DFT results

Cu2LaSbSn (P4/nmm), 121Sb Mössbauer spectroscopy / r2SCAN / Sb isomer shift δ (vs. InSb) 2.15 mm/s / Sb quadrupole interaction eQV_zz -1.74 mm/s / EFG tensor eigenvalue Vzz for Sb 3.96 ×10²¹ V/m² / quadrupole asymmetry parameter for antimony 0.00
CrMn2V (P4/mmm) / r2SCAN / absolute value of eQV_zz/h at the chromium nucleus 6.57 MHz / highest-frequency Cr NQR line 3.29 MHz / EFG tensor eigenvalue Vzz for Mn -0.71 ×10²¹ V/m² / quadrupole asymmetry parameter for manganese 0.91 / absolute value of eQV_zz/h at the manganese nucleus 5.66 MHz / highest-frequency Mn NQR line 1.52 MHz
Ga3Sc4Sn (Imm2) / r2SCAN / avg. Bader charge (Sc) 1.48 e / avg. Bader charge (Ga) -1.46 e / avg. Bader charge (Sn) -1.56 e
Ba3Fe2O9Tc (P-3m1) / r²SCAN+U / barium 5p occupation number per atom 5.9 / mean energy of the filled barium 5p states measured from the Fermi level -11.50 eV / iron 3d occupation number per atom 5.7 / mean energy of the filled iron 3d states measured from the Fermi level -6.35 eV / technetium 4d occupation number per atom 4.4 / mean energy of the filled technetium 4d states measured from the Fermi level -5.43 eV
Br8CeLiSn2 (P2/m) / r²SCAN+U / hull distance 46 meV atom⁻¹ / density ρ 4.14 g/cm^3
La2Sb4Sn (P-4m2) / r²SCAN+rVV10 / atomic volume 31.6 Å³/atom
NaRbS (P4/nmm) / r²SCAN+rVV10 / mean atoms-in-molecules (AIM) basin volume for Rb 29.7 Å3 / mean atoms-in-molecules (AIM) basin volume for Na 9.6 Å3 / mean atoms-in-molecules (AIM) basin volume for S 42.3 Å3
Au4HfPd2 (C2/m) / r2SCAN / Hf–Pd nearest-neighbor distance 2.74 Å / Pd–Au nearest-neighbor distance 2.78 Å / closest Au–Au contact distance 2.80 Å
CaO3Ru (R-3) / r2SCAN / Néel point 240 K / magnetic transition temperature from mean-field theory (MFT) 554 K / Curie-Weiss temperature θCW -540 K / magnon bandwidth 173 meV / speed of the fastest magnons 61 km/s / minimum spin-wave velocity 7.2 km/s [experiment: CaO3Ru (perovskite, Pnma): Curie-Weiss temperature = -125 K (magnetic susceptibility); CaO3Ru (post-perovskite, Cmcm): Néel temperature = 270 K]
Ir6NbZn5 (Cmmm) / r2SCAN / Fermi-level DOS projected onto Nb 4d orbitals (per eV per Nb atom) 0.35 / Fermi-level DOS projected onto Ir 5d orbitals (per eV per Ir atom) 0.40 / Fermi-level DOS projected onto Zn 3d orbitals (per eV per Zn atom) 0.022
AgSn2Sr2 (C2/m) / r2SCAN / atomic volume 30.4 Å³/atom
Rb2RuBr6 (Fm-3m) / r²SCAN+rVV10 / magnetic moment per atom 0.22 μB/atom
FeV(PO4)2 (P21/m) / r²SCAN+U / atomic volume 11.6 Å³/atom
Ti5Zn2Ga (I4/mmm) / r2SCAN / Fermi-level DOS projected onto Ti 3d orbitals (per eV per Ti atom) 0.82 / Fermi-level DOS projected onto Zn 3d orbitals (per eV per Zn atom) 0.013 / Fermi-level DOS projected onto Ga 4s orbitals (per eV per Ga atom) 0.012 / Fermi-level DOS projected onto Ga 4p orbitals (per eV per Ga atom) 0.14
As2PSSc4 (P2/m) / r2SCAN / DOS(EF) 0.23 per eV per atom
Cu2Mn2O7 (Fdd2) / r²SCAN+U / electron effective mass along [001] 1.3 m₀ / conduction-band effective mass along b 1.8 m₀ / electron effective mass along a 9.3 m₀